Simulation summary

Q: What does r²SCAN+rVV10 give for a zero-bias MIM junction of FE ZrO2(001) (Pca2_1) with W(110) on both sides (8 cation planes thick, bcc W strained to fit the film, abrupt single-domain model, polarization counted from cubic fluorite, with 1/2 H added for each outermost cation at its top interface, polarized toward the top interface, planes counted from the interface that the polarization points away from) (remark: not checked against measurements)?
A: The mean cation Bader charge in cation plane 7 is 2.68 e and the mean cation Bader charge in cation plane 8 is 2.36 e.

Task: estimate the r²SCAN ΔSCF result for a metal with a share of the trapped electrons at interstitial H (charge -1; with two electrons trapped on metals) in amorphous Ga-Zn oxide (Ga:Zn = 5:1) (remark: not checked against measurements; a learned potential made the glass; some sites may ionize in a larger cell; most sites include a lasting rearrangement of the glass).
Answer: scatter (1σ) of the core-level Zn 2p binding-energy shift (over 9 sites where that is Zn) 0.42 eV

Task: estimate the LAK on r²SCAN geometries result for a Zn atom (bonded to 4 O; 3.99 Å from the defect) at interstitial H (charge -1; as H on metal; nearest metals Zn at 1.6 Å, Zn at 1.8 Å, Ga at 3.2 Å, Ga at 3.4 Å and Zn at 3.5 Å) in amorphous Ga-Zn oxide (Ga:Zn = 1:2) (remark: such values missed their lab check; a learned potential made the glass; usually not the lowest form at this charge; includes a lasting rearrangement of the glass).
Answer: quadrupole coupling C_Q of ⁶⁷Zn 27.9 MHz

Q: What does r²SCAN on HSE06 geometries give for B on C's site next to Ge on Si's site in 4H-SiC [P63mc] (4H polytype, charge +1, spin 1, on the hexagonal site of Si and the quasi-cubic site of C, about C1 symmetry, nucleus: Si with 3 C at 1.88 to 1.89 Å and 1 B at 1.93 Å, 1.93 Å from the atom with the most spin) (remark: the ground state is unsure; the isotropic part lacks core polarization)?
A: The isotropic ²⁹Si hyperfine coupling a is 16.8 MHz and the axial ²⁹Si hyperfine coupling b (A∥ = a + 2b) is 0.49 MHz.

Task: estimate the HSE06 result for diffusion of the B interstitial or interstitialcy along the Σ5 (310)[001] symmetric tilt grain boundary in diamond-cubic Si (with charge 0) (remark: not checked against measurements; a filled level lies in the conduction band, so the defect's own charge may not be the cell's).
Answer: segregation energy from the same defect in bulk Si (negative if bound) -1.13 eV

Task: estimate the transition-state theory on r²SCAN+rVV10 result for the reaction N-H* + InMe3 → N-InMe2* + CH4 (first ligand exchange) on GaN(10-10), with one NH2 on each top Ga and one H on each top N (0.99 nm² cell) (remark: this method missed its lab check on barriers; a lower path may exist).
Answer: log10 of the rate constant of crossing the barrier in s⁻¹ (from the adsorbed state, 100 °C) -3.8, log10 of the rate constant of crossing the barrier in s⁻¹ (from the adsorbed state, 200 °C) -0.2, log10 of the rate constant of crossing the barrier in s⁻¹ (from the adsorbed state, 300 °C) 2.1 and log10 of the rate constant of crossing the barrier in s⁻¹ (from the adsorbed state, 400 °C) 3.8

Q: What does r²SCAN+rVV10//rev-vdW-DF2 give for the reaction Ru(Me-amd)2* + H* → Ru(Me-amd)* + HMe-amd* on Al/Ru-terminated RuAl(110) (HMe-amd: N,N'-dimethylacetamidine, Me-amd: N,N'-dimethylacetamidinate) (remark: the same calculation in rev-vdW-DF2 missed its lab check; the saddle is only one stage's, and another may be higher; the barrier may be far too high, as the path may not begin at the reactant's lowest pose; DFT didn't follow the whole path; the slab's lower magnetic state isn't used)?
A: The activation barrier from the separately adsorbed reactants is 2.52 eV.

Task: estimate the ωB97M-V/SMD//B3LYP-D4 result for the first intermediate of Hf–O bond scission in HfF3-OHf(OH)3 (HfO2 cluster model) by H3PO4 in water (3 further explicit waters, etchant at 1 mol/L, a path on which the metal first binds the new group; at this point: with the bond whole and a new group other than water on the metal).
Answer: Hf-O Wiberg bond order (bond to the leaving group) 0.75, intrinsic atomic orbital charge on the central Hf 1.80 e and intrinsic atomic orbital charge on the leaving O -0.84 e